Computed values

| Compound | Space group | Case | Theory | Theoretical band gap E_g [eV] | lab value |
|---|---|---|---|---|---|
| BN | - | sheet | HSE06 hybrid DFT | 5.6 | - |
| HfSeTe | P3m1, No. 156 | - | SCAN | 0.0 | - |
| ScRu | - | (110) film, about 9 Å thick, with Zr for the outermost Sc | PBE+SOC | 0.0 | - |
| (001) palladium monosilicide surface | Pmmn, No. 59 | slab thickness = 15.0 Å | r2SCAN+rVV10 | 0.0 | bulk PdSi (B31, Pnma): band gap = 0 eV (a metal, no gap) |